{"formula": "LiTlSe2", "sg": "I-42d, No. 122", "case": "(110)-oriented surface, t_film = 6.3 Å", "xc": "PBEsol", "specific surface energy [J/m^2]": 0.36}
{"formula": "FeZn6", "sg": "Fm-3m", "xc": "PBEsol", "mean density of states in a window of roughly ±0.4 eV centred on E_F [states/eV per atom]": 0.338, "degree of spin polarisation around E_F [%]": 12.31, "largest local magnetic moment (spin contribution) [Bohr magnetons]": 1.244}
{"formula": "La7Pt28Al20Sn", "sg": "R-3, No. 148", "xc": "r2SCAN", "unit cell dimension a [Å]": 11.33, "unit-cell parameter c [Å]": 27.02}
{"formula": "TiMnSb", "sg": "P4/nmm", "case": "(001) surface, 6.0 Å film", "xc": "WC", "remark": "doubtful: it includes the strain energy of another functional's geometry", "specific surface energy [J/m^2]": 0.68}